First-principles data

formula  symmetry  system  functional  remark  result
GaLaO₃  Imma, orthorhombic  -  GGA-PBEsol  -  polycrystalline shear modulus in the Voigt-Reuss-Hill approximation 73.04 GPa; isotropic Young's modulus in the Voigt–Reuss–Hill (VRH) scheme 192.9 GPa; νH 0.321; longitudinal wave velocity of the polycrystalline aggregate 6.159 km/s; aggregate shear-wave velocity VS 3.165 km/s
LaCdPb  P63mc  -  PET-MAD-S 1.6 (machine-learned potential)  -  polycrystalline shear modulus in the Voigt-Reuss-Hill approximation 26.37 GPa; isotropic Young's modulus in the Voigt–Reuss–Hill (VRH) scheme 68.18 GPa; elastic modulus C11 96.71 GPa; elastic modulus C12 43.49 GPa; elastic modulus C13 41.43 GPa; elastic modulus C33 61.89 GPa
La₃SiN  Cmcm, orthorhombic  -  MACE-MPA-0 (machine-learned potential)  doubtful: it relaxed to a cell whose proportions differ from the given one's by over 8%  polycrystalline shear modulus in the Voigt-Reuss-Hill approximation 25.14 GPa; isotropic Young's modulus in the Voigt–Reuss–Hill (VRH) scheme 65.59 GPa; νH 0.304; longitudinal wave velocity of the polycrystalline aggregate 3.800 km/s; aggregate shear-wave velocity VS 2.015 km/s; Debye characteristic temperature from elastic data 230.5 K
BiKF₆  R3̄, rhombohedral  -  SevenNet-l3i5 (machine-learned potential)  -  polycrystalline shear modulus in the Voigt-Reuss-Hill approximation 5.53 GPa; isotropic Young's modulus in the Voigt–Reuss–Hill (VRH) scheme 14.60 GPa; elastic modulus C11 24.40 GPa; elastic modulus C12 13.65 GPa; elastic modulus C13 6.45 GPa; elastic modulus C33 21.91 GPa
Cd₃Au₄Zr₂  P3̄m1, trigonal  -  PET-MAD-S 1.6 (machine-learned potential)  -  polycrystalline shear modulus in the Voigt-Reuss-Hill approximation 22.27 GPa; isotropic Young's modulus in the Voigt–Reuss–Hill (VRH) scheme 62.41 GPa; elastic modulus C11 164.2 GPa; elastic modulus C12 91.00 GPa; elastic modulus C13 75.67 GPa; elastic modulus C33 143.3 GPa
TiZnCl₆  Fm3̄m, cubic  -  PET-MAD-S 1.6 (machine-learned potential)  -  polycrystalline shear modulus in the Voigt-Reuss-Hill approximation 19.87 GPa; isotropic Young's modulus in the Voigt–Reuss–Hill (VRH) scheme 52.09 GPa; elastic modulus C11 73.61 GPa; elastic modulus C12 32.11 GPa; elastic modulus C44 19.30 GPa; νH 0.311
Rb2TlAs  Amm2  on the lattice of Cs2TlAs  r²SCAN  -  polycrystalline shear modulus in the Voigt-Reuss-Hill approximation 5.60 GPa; isotropic Young's modulus in the Voigt–Reuss–Hill (VRH) scheme 13.84 GPa; νH 0.235; longitudinal wave velocity of the polycrystalline aggregate 1.962 km/s; aggregate shear-wave velocity VS 1.155 km/s
Sn₃In₃Ir₄  P2/m, monoclinic  -  PET-MAD-S 1.6 (machine-learned potential)  -  polycrystalline shear modulus in the Voigt-Reuss-Hill approximation 50.16 GPa; isotropic Young's modulus in the Voigt–Reuss–Hill (VRH) scheme 133.7 GPa; νH 0.333; longitudinal wave velocity of the polycrystalline aggregate 3.995 km/s; aggregate shear-wave velocity VS 2.000 km/s; Debye characteristic temperature from elastic data 248.3 K
VSn₃N  C2/m, monoclinic  -  PET-OMAD-S (machine-learned potential)  -  polycrystalline shear modulus in the Voigt-Reuss-Hill approximation 18.78 GPa; isotropic Young's modulus in the Voigt–Reuss–Hill (VRH) scheme 51.49 GPa; νH 0.371; longitudinal wave velocity of the polycrystalline aggregate 3.681 km/s; aggregate shear-wave velocity VS 1.668 km/s; Debye characteristic temperature from elastic data 203.9 K
Zn₄Co₃  R3̄m, rhombohedral  -  SevenNet-l3i5 (machine-learned potential)  doubtful: the cells may differ in a second way, such as a distortion that only some of them made, so their differences needn't come from the stated change  polycrystalline shear modulus in the Voigt-Reuss-Hill approximation 32.72 GPa; isotropic Young's modulus in the Voigt–Reuss–Hill (VRH) scheme 89.97 GPa; elastic modulus C11 208.4 GPa; elastic modulus C12 121.5 GPa; elastic modulus C13 55.00 GPa; elastic modulus C33 208.2 GPa
ordered AlP₀.₂As₀.₆Sb₀.₂  Imm2, orthorhombic  on the lattice of Ga5PAs3Sb  r²SCAN  -  polycrystalline shear modulus in the Voigt-Reuss-Hill approximation 43.07 GPa; isotropic Young's modulus in the Voigt–Reuss–Hill (VRH) scheme 108.8 GPa; νH 0.263; longitudinal wave velocity of the polycrystalline aggregate 6.066 km/s; aggregate shear-wave velocity VS 3.439 km/s
C4H6Cl10Sn4  P-1  -  rVV10  -  polycrystalline shear modulus in the Voigt-Reuss-Hill approximation 5.93 GPa; isotropic Young's modulus in the Voigt–Reuss–Hill (VRH) scheme 15.40 GPa; νH 0.298
CoTi₄Zr  P4/mmm, tetragonal  -  SevenNet-l3i5 (machine-learned potential)  -  polycrystalline shear modulus in the Voigt-Reuss-Hill approximation 23.13 GPa; isotropic Young's modulus in the Voigt–Reuss–Hill (VRH) scheme 65.58 GPa; elastic modulus C11 174.5 GPa; elastic modulus C12 122.2 GPa; elastic modulus C13 120.0 GPa; elastic modulus C33 139.3 GPa
C6H4BCl3N2Te  C2/m  -  rVV10  -  polycrystalline shear modulus in the Voigt-Reuss-Hill approximation 4.50 GPa; isotropic Young's modulus in the Voigt–Reuss–Hill (VRH) scheme 12.22 GPa; νH 0.358
HfTi3P2  I4mm  -  PET-OMat-S (machine-learned potential)  -  polycrystalline shear modulus in the Voigt-Reuss-Hill approximation 87.72 GPa; isotropic Young's modulus in the Voigt–Reuss–Hill (VRH) scheme 220.1 GPa; elastic modulus C11 236.1 GPa; elastic modulus C12 117.3 GPa; elastic modulus C13 85.60 GPa; elastic modulus C33 295.1 GPa
NiFeF₆  R3̄, rhombohedral  -  SevenNet-l3i5 (machine-learned potential)  -  polycrystalline shear modulus in the Voigt-Reuss-Hill approximation 28.22 GPa; isotropic Young's modulus in the Voigt–Reuss–Hill (VRH) scheme 61.45 GPa; elastic modulus C11 52.13 GPa; elastic modulus C12 -12.23 GPa; elastic modulus C13 25.24 GPa; elastic modulus C33 91.94 GPa
Pd₄Fe₃Si  I4/mmm, tetragonal  -  PET-OMat-S (machine-learned potential)  not the ground state  polycrystalline shear modulus in the Voigt-Reuss-Hill approximation 49.37 GPa; isotropic Young's modulus in the Voigt–Reuss–Hill (VRH) scheme 132.5 GPa; frequency of the highest optical mode at Γ in the computed cell 265.0 cm⁻¹; νH 0.342; longitudinal wave velocity of the polycrystalline aggregate 4.691 km/s; aggregate shear-wave velocity VS 2.299 km/s
AgPtO₂  P2/m, monoclinic  -  GGA-PBEsol  -  polycrystalline shear modulus in the Voigt-Reuss-Hill approximation 35.98 GPa; isotropic Young's modulus in the Voigt–Reuss–Hill (VRH) scheme 99.62 GPa; νH 0.384; longitudinal wave velocity of the polycrystalline aggregate 4.289 km/s; aggregate shear-wave velocity VS 1.859 km/s
In5GaAs3Sb3  P3m1  -  MACE-MPA-0 (machine-learned potential)  -  polycrystalline shear modulus in the Voigt-Reuss-Hill approximation 18.79 GPa; isotropic Young's modulus in the Voigt–Reuss–Hill (VRH) scheme 49.47 GPa; elastic modulus C11 75.43 GPa; elastic modulus C12 31.86 GPa; elastic modulus C13 26.67 GPa; elastic modulus C33 82.46 GPa
CoNb₂Si₃  Cmmm, orthorhombic  -  PET-OMat-S (machine-learned potential)  -  polycrystalline shear modulus in the Voigt-Reuss-Hill approximation 57.97 GPa; isotropic Young's modulus in the Voigt–Reuss–Hill (VRH) scheme 154.8 GPa; νH 0.335; longitudinal wave velocity of the polycrystalline aggregate 6.081 km/s; aggregate shear-wave velocity VS 3.027 km/s; Debye characteristic temperature from elastic data 415.7 K
Au₂AgK₂FrSb₂  C2/m, monoclinic  -  GGA-PBEsol  -  polycrystalline shear modulus in the Voigt-Reuss-Hill approximation 11.88 GPa; isotropic Young's modulus in the Voigt–Reuss–Hill (VRH) scheme 30.18 GPa; median of the energy distribution of optical transitions 2.597 eV; νH 0.271; longitudinal wave velocity of the polycrystalline aggregate 2.336 km/s
AlCu₃Nb₂  P6₃/mmc, hexagonal  -  MACE-MPA-0 (machine-learned potential)  -  polycrystalline shear modulus in the Voigt-Reuss-Hill approximation 63.15 GPa; isotropic Young's modulus in the Voigt–Reuss–Hill (VRH) scheme 166.5 GPa; elastic modulus C11 235.3 GPa; elastic modulus C12 99.89 GPa; elastic modulus C13 116.8 GPa; elastic modulus C33 240.0 GPa
ordered Hg₀.₄Cd₀.₆Se₀.₆Te₀.₄  R3m, rhombohedral  -  PET-OMat-S (machine-learned potential)  -  polycrystalline shear modulus in the Voigt-Reuss-Hill approximation 14.07 GPa; isotropic Young's modulus in the Voigt–Reuss–Hill (VRH) scheme 37.61 GPa; elastic modulus C11 61.59 GPa; elastic modulus C12 28.51 GPa; elastic modulus C13 24.98 GPa; elastic modulus C33 65.81 GPa
HfAg₂Rb₂Se₄  C222, orthorhombic  on the lattice of Rb2Ag2HfS4  r²SCAN  -  polycrystalline shear modulus in the Voigt-Reuss-Hill approximation 16.25 GPa; isotropic Young's modulus in the Voigt–Reuss–Hill (VRH) scheme 42.64 GPa; νH 0.312; longitudinal wave velocity of the polycrystalline aggregate 3.177 km/s; aggregate shear-wave velocity VS 1.662 km/s